Simulation summary

HSE06 on r2SCAN geometries gives a Zn atom (neighbours O at 1.87, 1.97, 1.99 and 2.00 Å; nearest metal Zn at 3.08 Å; 2.41 Å from the defect) at interstitial H (charge +1; as a hydroxyl; nearest metals Zn at 2.4 Å, In at 2.4 Å, Zn at 2.5 Å, Zn at 2.7 Å and Zn at 2.7 Å) in a-In–Ga–Zn–O with cation ratio In:Ga:Zn = 1:3:2 (remark: such values missed their lab check; a learned potential made the glass) a quadrupole coupling C_Q of ⁶⁷Zn of 32.5 MHz and a field-gradient asymmetry η of 0.42.
LAK on r2SCAN geometries gives a Zn atom (bonded to 4 O; 3.80 Å from the defect) at an O vacancy (charge +2; the missing O was bonded to 2 Ga and 1 Zn; nearest metals Ga at 2.3 Å, Zn at 2.4 Å, Ga at 2.4 Å, Ga at 3.1 Å and In at 3.5 Å) in a-InGaZnO₄ (remark: such values missed their lab check; a learned potential made the glass; the sign means little, as η is near 1) a quadrupole coupling C_Q of ⁶⁷Zn of 24.9 MHz.
r2SCAN with semicore states predicts that a Zn atom (bonded to 4 O at 1.95 to 1.98 Å) in amorphous In-Ga-Zn oxide (In:Ga:Zn = 2:2:1) (defect-free, quenched sample 5) (remark: such values missed their lab check; a learned potential made the glass) has a quadrupole coupling C_Q of ⁶⁷Zn of 11.6 MHz.
HSE06 on r2SCAN geometries predicts that a Zn atom (bonded to 3 O; to 4 O without the defect; 1.76 Å from the defect) at an O vacancy (charge 0; the missing O was bonded to 3 In and 1 Zn; nearest metals Zn at 1.8 Å, In at 2.0 Å, In at 2.5 Å, In at 2.7 Å and Zn at 2.8 Å) in indium zinc oxide (amorphous, 1 In per 1 Zn) (remark: such values missed their lab check; a learned potential made the glass; the sign means little, as η is near 1) has a quadrupole coupling C_Q of ⁶⁷Zn of -11.8 MHz.
DFT (r2SCAN) gives a Zn atom (bonded to 4 O; 3.31 Å from the defect) at an O vacancy holding one H (charge +1; as H on metal; the missing O was bonded to 2 Ga and 2 Zn; nearest metals Ga at 1.9 Å, Zn at 2.1 Å, Zn at 2.5 Å, Ga at 3.0 Å and Zn at 3.1 Å) in a-In–Ga–Zn–O with cation ratio In:Ga:Zn = 1:3:6 (remark: such values missed their lab check; a learned potential made the glass) a quadrupole coupling C_Q of ⁶⁷Zn of 24.9 MHz and a field-gradient asymmetry η of 0.65.
LAK on r2SCAN geometries predicts that a Zn atom (bonded to 4 O; 3.35 Å from the defect) (the higher in coupling of 2 such) at an O vacancy holding one H (charge +1; as H on metal; the missing O was bonded to 4 Zn; nearest metals Zn at 1.7 Å, Zn at 2.0 Å, Zn at 2.4 Å, Zn at 2.6 Å and Zn at 3.4 Å) in amorphous In-Zn oxide (In:Zn = 1:3) (remark: such values missed their lab check; a learned potential made the glass; includes a lasting rearrangement of the glass) has a quadrupole coupling C_Q of ⁶⁷Zn of 19.2 MHz.
LAK on r2SCAN geometries predicts that a Zn atom (bonded to 4 O; 3.43 Å from the defect) at an O vacancy (charge +2; the missing O was bonded to 1 In and 3 Zn; nearest metals Zn at 2.2 Å, In at 2.3 Å, Zn at 2.5 Å, Zn at 2.5 Å and Zn at 3.4 Å) in a-In–Ga–Zn–O with cation ratio In:Ga:Zn = 3:1:2 (remark: such values missed their lab check; a learned potential made the glass) has a quadrupole coupling C_Q of ⁶⁷Zn of 26.2 MHz.
LAK on r2SCAN geometries predicts that a Zn atom (neighbours O at 1.87, 1.89 and 1.99 Å; nearest metal Zn at 2.66 Å; 2.62 Å from the defect) at an O vacancy (charge +2; the missing O was bonded to 2 In and 2 Zn; nearest metals In at 2.5 Å, Zn at 2.6 Å, Zn at 2.6 Å, Zn at 2.6 Å and In at 2.7 Å) in a-In–Ga–Zn–O with cation ratio In:Ga:Zn = 5:1:6 (remark: such values missed their lab check; a learned potential made the glass) has a quadrupole coupling C_Q of ⁶⁷Zn of 48.4 MHz and a field-gradient asymmetry η of 0.57.
DFT (r2SCAN) gives a Zn atom (neighbours O at 1.82, 1.91, 1.99 and 2.25 Å; nearest metal Zn at 2.88 Å; 2.77 Å from the defect) at interstitial H (charge +1; as a hydroxyl; nearest metals Zn at 2.6 Å, In at 2.7 Å, Zn at 2.8 Å, In at 2.9 Å and In at 3.2 Å) in amorphous In-Zn oxide (In:Zn = 5:1) (remark: such values missed their lab check; a learned potential made the glass) a quadrupole coupling C_Q of ⁶⁷Zn of -38.4 MHz and a field-gradient asymmetry η of 0.85.
DFT (r2SCAN) predicts that a Zn atom (bonded to 4 O; 3.42 Å from the defect) at an O vacancy holding one H (charge +1; as H on metal; the missing O was bonded to 1 In, 1 Ga and 1 Zn; nearest metals Ga at 1.7 Å, Zn at 1.9 Å, In at 2.9 Å, Zn at 3.5 Å and Ga at 3.5 Å) in a-In–Ga–Zn–O with cation ratio In:Ga:Zn = 1:2:1 (remark: such values missed their lab check; a learned potential made the glass; includes a lasting rearrangement of the glass) has a quadrupole coupling C_Q of ⁶⁷Zn of 18.9 MHz and a field-gradient asymmetry η of 0.68.
HSE06 on r2SCAN geometries predicts that a Zn atom (bonded to 4 O at 1.90 to 2.05 Å) in amorphous In-Ga-Zn oxide (In:Ga:Zn = 4:2:3) (defect-free, quenched sample 1) (remark: such values missed their lab check; a learned potential made the glass) has a quadrupole coupling C_Q of ⁶⁷Zn of 23.3 MHz.
HSE06 on r2SCAN geometries predicts that a Zn atom (bonded to 3 O; to 4 O without the defect; 2.99 Å from the defect) at interstitial H (charge -1; as a hydroxyl; nearest metals Zn at 2.4 Å, Ga at 2.6 Å, Ga at 2.7 Å, Zn at 3.0 Å and Ga at 3.0 Å) in a-In–Ga–Zn–O with cation ratio In:Ga:Zn = 1:1:2 (remark: such values missed their lab check; a learned potential made the glass; metals trap two of the electrons, and in HSE06 such forms are almost never as stable as charge +1) has a quadrupole coupling C_Q of ⁶⁷Zn of -13.1 MHz.
HSE06 on r2SCAN geometries gives a Zn atom (bonded to 4 O at 1.95 to 2.00 Å) in amorphous In-Ga-Zn oxide (In:Ga:Zn = 5:1:3) (defect-free, quenched sample 1) (remark: such values missed their lab check; a learned potential made the glass) a quadrupole coupling C_Q of ⁶⁷Zn of 16.7 MHz.
HSE06 on r2SCAN geometries gives a Zn atom (bonded to 4 O; 3.52 Å from the defect) at an O vacancy holding one H (charge -1; as H on metal; the missing O was bonded to 3 In and 1 Ga; nearest metals Ga at 2.0 Å, In at 2.3 Å, In at 2.3 Å, In at 2.8 Å and Zn at 3.5 Å) in amorphous In-Ga-Zn oxide (In:Ga:Zn = 3:2:1) (remark: such values missed their lab check; a learned potential made the glass; it may ionize in a larger cell; metals trap two of the electrons, and in HSE06 such forms are almost never as stable as charge +1; includes a lasting rearrangement of the glass; the sign means little, as η is near 1) a quadrupole coupling C_Q of ⁶⁷Zn of 20.4 MHz.
LAK on r2SCAN geometries gives a Zn atom (bonded to 4 O; 3.56 Å from the defect) at an O vacancy holding one H (charge +1; as H on metal; the missing O was bonded to 4 Zn; nearest metals Zn at 1.7 Å, Zn at 2.1 Å, Zn at 2.7 Å, Zn at 2.7 Å and Ga at 3.2 Å) in gallium zinc oxide (amorphous, 1 Ga per 5 Zn) (remark: such values missed their lab check; a learned potential made the glass) a quadrupole coupling C_Q of ⁶⁷Zn of 18.5 MHz.
r2SCAN with semicore states predicts that a Zn atom (bonded to 5 O at 1.91 to 2.34 Å) in a-In–Ga–Zn–O with cation ratio In:Ga:Zn = 2:1:2 (pristine, quenched model 3) (remark: such values missed their lab check; a learned potential made the glass) has a quadrupole coupling C_Q of ⁶⁷Zn of -23.7 MHz.